[B3LYP-D4/C-PCM] fourth intermediate in the aqueous cleavage of the Ge-N bond of GeF3-NHGe(OH)3 (a cluster model of the oxidised surface of a nitride of Ge) by H3PO4, 3 further explicit waters, etchant at 1 mol/L, associative path; at this point: adduct: length of the Ge–N bond to the leaving group = 2.027 Å
[B3LYP-D4/C-PCM] fifth transition state in the aqueous cleavage of the Ge-N bond of GeF3-NH2 (a cluster model of the oxidised surface of a nitride of Ge) by HF2⁻, 3 further explicit waters, etchant at 1 mol/L, associative path; at this point: Ge-N breaks: length of the Ge–N bond to the leaving group = 3.327 Å, imaginary frequency (absolute value) = 87 cm⁻¹
[ωB97X-D3(BJ)] protonolysis reaction GeH(NH2)3(g) + NH3(g) → Ge(NH2)4(g) + H2(g): Ge-N distance (new bond, first product) = 1.83 Å, Mayer's bond order for the new germanium-nitrogen bond in the first-listed product = 1.11, first product's Hirshfeld charge on germanium = 0.53 e, length of the new H-H bond in the second product = 0.76 Å, order of the new H–H bond in the second reaction product from Mayer analysis = 1.00
[B3LYP-D4/C-PCM] fourth transition state in the aqueous cleavage of the Ge-N bond of GeF3-NH2 (a cluster model of the oxidised surface of a nitride of Ge) by HF, 3 further explicit waters, etchant at 1 mol/L, associative path; at this point: Ge-N breaks and 3 H transfers: length of the Ge–N bond to the leaving group = 2.892 Å, imaginary frequency (absolute value) = 147 cm⁻¹